r2SCAN+rVV10 run on SnO₂ (tin dioxide) in P3₂21, (0001) surface plane, thickness t = 12.5 Å finished: surface energy γ = 0.70 J/m2